Task: estimate the ωB97X-D3(BJ) result for gaseous BMe3(PH3)⁺ (doublet, cation of: trimethyl(phosphine)boron).
Answer: zero-point energy 3.830 eV

Task: estimate the transition-state theory on optB88-vdW//r2SCAN+rVV10 result for tricarbonyl(trimethylenemethane)ruthenium adsorbed on a full inhibitor layer of butanoic acid (bound by nPrCOOH + OH* → C4H7O2* + H2O; 3.4 per nm²) on amorphous SiO₂ surface with an OH density of 4.1 nm⁻² (1.45 nm² periodic slab, gas held at 10 Pa) (remark: not checked against measurements; one patch of a glass that a learned potential made; the slab has a lower form; with estimated vibrations).
Answer: log10 of the equilibrium fractional coverage by the intact molecule at 250 °C, ignoring reactions -5.5

Q: What does RPBE at r2SCAN's lattice give for an O interstitial neighboring substitutional S in Si (silicon) (charge +2, Cs symmetry, local vibrational mode: the highest of 2, an asymmetric Si-O-Si stretch)?
A: The ω_harm (64-site cell, 1 k-point) is 1075 cm^-1.

Q: What does HSE06 on r2SCAN geometries give for a Ga atom (neighbours O at 1.86, 1.91, 1.95, 1.97 and 2.02 Å; H at 1.90 Å; nearest metal Zn at 2.86 Å; 1.9 Å from the defect) at interstitial H (charge 0; as H on metal; nearest metals Ga at 1.9 Å, Zn at 2.6 Å, Ga at 2.7 Å, Ga at 2.8 Å and In at 2.9 Å) in amorphous In-Ga-Zn oxide (In:Ga:Zn = 2:1:1) (remark: a learned potential made the glass; this form is never the stable one in HSE06)?
A: The s-channel spin population in the atom's projector augmented-wave sphere is -0.011 electrons, the α minus β p-electron population in the atom's PAW sphere is -0.003 electrons and the d component of the site-projected spin magnetisation (PAW sphere) is 0.027 electrons.

Task: estimate the r2SCAN+rVV10 result for Hf₀.₅Zr₀.₅O₂ (Pca2₁) doped with Ti at 6.25% of the cation sublattice (single-domain (001) epitaxial film at -2% in-plane biaxial strain, single Hf₁₅Zr₁₅Ti₂O₆₄ SQS, 1 ∥ long axis, 3 ∥ polarization defined relative to the fluorite phase) (remark: not checked against measurements).
Answer: piezoelectric modulus e33 -0.87 C/m², piezoelectric modulus e31 -1.14 C/m², piezoelectric modulus e32 -1.87 C/m², piezoelectric modulus e15 -0.12 C/m² and piezoelectric modulus e24 0.88 C/m²

Q: What does HSE06 on r2SCAN geometries give for an O atom (neighbours Zn at 2.02 Å (which has 4 O), Zn at 2.07 Å (4 O), In at 2.16 Å (4 O), In at 2.19 Å (5 O); 2.82 Å from the defect) at an O vacancy (charge +1; the missing O was bonded to 2 In and 2 Zn; nearest metals In at 2.0 Å, Zn at 2.2 Å, Zn at 2.6 Å, In at 3.2 Å and In at 3.5 Å) in amorphous In-Ga-Zn oxide (In:Ga:Zn = 4:2:3) (remark: a learned potential made the glass; it may ionize in a larger cell; this form is never the stable one in HSE06)?
A: The s-channel spin population in the atom's projector augmented-wave sphere is 0.013 electrons and the α minus β p-electron population in the atom's PAW sphere is 0.061 electrons.

Q: What does r2SCAN-D4//PBE0-D3(BJ) give for the gas-phase reaction Mo(OEt)4 → Mo(OEt)3 + OEt (remark: not checked against measurements)?
A: The BDE_298 is 310.9 kJ mol⁻¹.

Q: What does r2SCAN ΔSCF on r2SCAN+rVV10 geometries give for a C atom (bonded to 3 H and C) of intact adsorbed HexSH on clean W(110) (θ = 0.88 nm⁻²) (remark: its lab check passed, but had no case like this; at best metastable, as a reacted form is lower)?
A: The Fermi-referenced C 1s XPS binding energy calibrated to a single measured peak is 284.47 eV.

Q: What does rev-vdW-DF2 give for cleavage of the Al–CH₃CH(CH₂)CH₃ bond in adsorbed Al(CH₃CH(CH₂)CH₃)Br₂, yielding AlBr₂* + CH₃CH(CH₂)CH₃*, on Al/Sc-terminated Al₃Sc(111) (remark: this method missed its lab check)?
A: The transition-state energy relative to the adsorbed reactant is 1.06 eV and the E_TS − E(gas-phase reactant) is -1.06 eV.

Q: What does PBE0-D3(BJ)//ωB97X-D3(BJ) give for gas-phase negative ion formation via e⁻ + RhOI → RhO⁻ + I (remark: not checked against measurements)?
A: The 0 K thermochemical threshold energy is 1.02 eV.

Task: estimate the vdW-DF2 result for NO adsorbed on the clean Ir(111) surface (molecularly adsorbed at 0.98 per nm²).
Answer: min. d(N–Ir), adsorbate N to surface Ir 2.13 Å

Task: estimate the binary-encounter-Bethe (BEB) theory on Hartree-Fock orbitals with an ωB97M-V threshold result for gaseous La(CF3)2 (name: bis(trifluoromethyl)lanthanum) (remark: not checked against measurements; Hartree-Fock's electronic state may differ from DFT's).
Answer: σ_ion (total, electron impact, 50 eV) 11.4 Å², σ_ion (total, electron impact, 70 eV) 13.0 Å², σ_ion (total, electron impact, 100 eV) 13.6 Å², σ_ion (total, electron impact, 200 eV) 12.1 Å², σ_ion (total, electron impact, 500 eV) 7.83 Å² and σ_ion (total, electron impact, 1000 eV) 4.96 Å²

Q: What does scalar-relativistic LDA give for a pair of neutral V atoms in vacuum (spin-polarized (unrestricted), lowest state found) (remark: unlike r2SCAN's)?
A: The net number of unpaired electrons at 1.3 Å is 0.00.

Task: estimate the ωB97M-V//ωB97X-D3(BJ) result for the gas-phase electron-impact dissociative ionization e + Zn(OAc)₂ → Zn(OAc)⁺ + OAc + 2e (remark: not checked against measurements).
Answer: 0 K thermochemical threshold energy 12.46 eV

Q: What does transition-state theory on optB88-vdW//r2SCAN+rVV10 give for tetrakis(dimethylamido)hafnium adsorbed on a full inhibitor layer of acetic acid (bound by AcOH → C2H3O2* + ½ H2; 7.6 per nm²), less one molecule per cell, on clean Ru(0001) (cell footprint 1.57 nm²) (remark: not checked against measurements; with estimated vibrations)?
A: The log10 of the first-order rate constant for molecular desorption in s⁻¹ at 150 °C is 11.0 and the log10 of the first-order rate constant for molecular desorption in s⁻¹ at 250 °C is 12.6.

Q: What does HSE06 on r2SCAN geometries give for a Zn atom (bonded to 4 O; 2.93 Å from the defect) at interstitial H (charge -1; as H on metal; nearest metals In at 1.8 Å, In at 1.9 Å, Zn at 2.9 Å, In at 3.0 Å and Zn at 3.4 Å) in amorphous In-Zn oxide (In:Zn = 2:1) (remark: such values missed their lab check; a learned potential made the glass; usually not the lowest form at this charge)?
A: The C_Q (e²qQ/h) of ⁶⁷Zn is -17.5 MHz.

Q: What does HSE06 give for a C monovacancy neighboring substitutional F on the C site in 4H-silicon carbide (ground-state configuration in each charge state) (remark: not checked against measurements)?
A: The change in defect formation energy at -1.5% volumetric strain under hydrostatic deformation, charge state +1, Fermi level at the VBM is 54 meV, the change in defect formation energy at +1.5% volumetric strain under hydrostatic deformation, charge state +1, Fermi level at the VBM is -68 meV, the strain-induced shift in formation energy under -2% in-plane biaxial strain on (001), q = +1, E_F = E_VBM is -332 meV, the strain-induced shift in formation energy under +2% in-plane biaxial strain on (001), q = +1, E_F = E_VBM is 191 meV, the E_form(ε = -1%) − E_form(ε = 0), uniaxial σ ∥ [100], q = +1, E_F = E_V, lowest-energy orientation is -188 meV and the E_form(ε = +1%) − E_form(ε = 0), uniaxial σ ∥ [100], q = +1, E_F = E_V, lowest-energy orientation is -20 meV.

Q: What does optB88-vdW//rev-vdW-DF2 give for the formation of Hhfac* and OH* from hfac* and H₂O* on Cu(111) (Hhfac: hexafluoroacetylacetone (enol), hfac: hexafluoroacetylacetonate) (remark: the same calculation in rev-vdW-DF2 missed its lab check; a lower minimum lies just before the saddle)?
A: The activation energy E_a (reference: reactants adsorbed separately) is 0.45 eV.

Q: What does rev-vdW-DF2 give for cleavage of chlorine from surface-bound SiCl₂OH, with SiClOH and Cl both staying adsorbed, on tetragonal MoSi₂(112) terminated by silicon (remark: this method missed its lab check; the saddle has no imaginary mode on a rigid slab)?
A: The transition-state energy relative to the adsorbed reactant is 0.18 eV.

Task: estimate the r2SCAN + Boltzmann transport with a constant mean free path result for L12 Pd₃La (r²SCAN geometry) (remark: this method missed its lab check).
Answer: normal Hall coefficient at 295 K (low field, negative for n-type conduction) 1.19 ×10⁻¹⁰ m³/C

Task: estimate the transition-state theory on rev-vdW-DF2//r2SCAN+rVV10 result for the reaction [C4H9O3P]H* + MoOCl4 → [C4H9O3P]MoOCl3* + HCl at a full inhibitor layer of butylphosphonic acid (bound by BuPO3H2 → PC4H10O3* + ½ H2; 5.9 per nm²), less one molecule per cell, on clean Mo(110) (1.54 nm² periodic slab, gas held at 10 Pa) (remark: not checked against measurements; each molecule is taken to wait as the bound ion; from a constrained structure, not a true saddle; its electronic state is in doubt; the adsorbed precursor is ionized, so this holds only at about one per cell; the reference layer relaxed to a lower form; with estimated vibrations).
Answer: base-10 logarithm of the unimolecular rate constant from the adsorbed state in s⁻¹ at 400 °C -13.6

Q: What does HSE06 on r2SCAN geometries give for a Zn atom (bonded to 4 O; 3.41 Å from the defect) at an O vacancy (charge 0; the missing O was bonded to 2 In and 2 Zn; nearest metals In at 1.4 Å, Zn at 2.1 Å, In at 2.7 Å, Zn at 3.2 Å and Zn at 3.3 Å) in amorphous In-Zn oxide (In:Zn = 1:3) (remark: such values missed their lab check; a learned potential made the glass; includes a lasting rearrangement of the glass)?
A: The C_Q (e²qQ/h) of ⁶⁷Zn is -10.2 MHz.

Task: estimate the r2SCAN+rVV10 result for lithium- and hafnium-codoped wurtzite GaN, with 8.33% and 16.7% of cation sites occupied, respectively (no applied stress, one SQS realization with cell contents Ga₃₆Hf₈Li₄N₄₈).
Answer: average effective coordination number of N 3.9 and average length of bonds to N 1.972 Å

Q: What does unimolecular rate theory on ωB97M-V//PBE0-D3(BJ) give for gaseous CHICO (10 Pa in 100 Pa of N2) (remark: this method missed its lab check on main-group rates; faster routes may be missing)?
A: The log10 of an upper bound on the total one-step unimolecular decomposition rate in s⁻¹ at 100 °C is -17.3, the log10 of an upper bound on the total one-step unimolecular decomposition rate in s⁻¹ at 200 °C is -11.1, the log10 of an upper bound on the total one-step unimolecular decomposition rate in s⁻¹ at 300 °C is -7.1, the log10 of an upper bound on the total one-step unimolecular decomposition rate in s⁻¹ at 400 °C is -4.3 and the temperature giving an upper bound of 0.01 s⁻¹ on the total first-order rate constant for one-step unimolecular decomposition is 520 °C.